We ran DFT-HSE06 on the vacancy–tantalum complex (VO–TaSn) in cassiterite (tin dioxide) (remark: shallow levels aren't counted) and found that its highest charge state in which the defect is stable is 3 e and its most negative thermodynamically stable charge state is 1 e.
When selenium-site chlorine (ClSe) in InSiSe3 (P-31m) (growth conditions most conducive to defect formation) is calculated with r2SCAN+rVV10 with HSE06 band edges (remark: further charges may be stable), the formation energy E_f of the defect with charge +1 for a Fermi level at the top of the valence band is -0.58 eV and the formation energy E_f of the defect with charge -1 for a Fermi level at the top of the valence band is 2.79 eV.
We ran DD-RSH-CAM on silicon-site aluminum (AlSi) in zinc-blende GeSi and found that its acceptor ionization energy (0/-1) is 0.03 eV and its acceptor level (0/-1) below E_c is 0.97 eV.
We ran DFT-HSE06 on the yttrium–lanthanum complex (YZr–LaZr) in monoclinic zirconia (P21/c) (remark: the host may rearrange around La_Zr–Y_Zr(+2); the host may rearrange around La_Zr(+2); the host may rearrange around Y_Zr(+1)) and found that its complex binding energy (Fermi level at the host's own trapped hole's level, positive means attraction) is 0.89 eV.
We ran r2SCAN+rVV10 with HSE06 band edges on a praseodymium vacancy defect (VPr) in Cs3Pr2PmS6 (C2/m) (growth conditions most conducive to defect formation) (remark: further charges may be stable) and found that its formation energy E_f of the defect with charge +3 for a Fermi level at the top of the valence band is 1.08 eV, its formation energy E_f of the defect with charge +2 for a Fermi level at the top of the valence band is 1.79 eV, its formation energy E_f of the defect with charge +1 for a Fermi level at the top of the valence band is 2.35 eV, its formation energy E_f of the defect with charge 0 for a Fermi level at the top of the valence band is 3.90 eV, its formation energy E_f of the defect with charge -1 for a Fermi level at the top of the valence band is 4.91 eV and its formation energy E_f of the defect with charge -2 for a Fermi level at the top of the valence band is 6.22 eV.
When a phosphorus-on-aluminum antisite (PAl) in chalcopyrite GaAlP2 is calculated with DFT-HSE06, the double donor level (+2/+1) above E_v is 1.21 eV, the double donor level (+2/+1) below E_c is 1.07 eV, the donor level (+1/0) above E_v is 1.57 eV, the donor ionization energy (+1/0) is 0.72 eV, the acceptor ionization energy (0/-1) is 2.07 eV and the acceptor level (0/-1) below E_c is 0.21 eV.
We ran DFT-r2SCAN on the (100) surface of Nb3Al2N (P4132) (ending in Nb over Al) and found that its electron work function is 3.83 eV.
When an Y5HfN6(131) slab (C2/m) (N-terminated, with Y5HfN4 beneath) is calculated with DFT-r2SCAN, the N surface-atom displacement along the outward normal, referenced to the slab center is -0.13 Å.
When an indium-on-barium antisite (InBa) in BaIn2Se4 (Fddd) (Wyckoff site 8a, x = 0.12, y = 0.12, z = 0.12) is calculated with r2SCAN+rVV10 with HSE06 band edges, the donor level (+1/0) above E_v is 1.03 eV, the donor ionization energy (+1/0) is 1.64 eV, the acceptor ionization energy (0/-1) is 1.31 eV and the acceptor level (0/-1) below E_c is 1.36 eV.
When a NbSiSb(100) slab (P4/nmm) (NbSiSb-terminated, with NbSiSb beneath) is calculated with DFT-r2SCAN, the Nb surface-atom displacement along the outward normal, referenced to the slab center is -0.16 Å, the Si surface-atom displacement along the outward normal, referenced to the slab center is -0.18 Å and the Sb surface-atom displacement along the outward normal, referenced to the slab center is 0.06 Å.
When the (001) surface of MgHgO2 (C2/c) (ending in O over MgHg, from the bulk band edges) is calculated with DFT-HSE06, the E_vac − E_VBM is 6.42 eV.
When an oxygen self-interstitial (O_i) in lead uranate (Pbcm) is calculated with DFT-HSE06 (remark: further charges may be stable), the transition level (0/-2) above E_v is 1.88 eV and the transition level (0/-2) below E_c is 1.26 eV.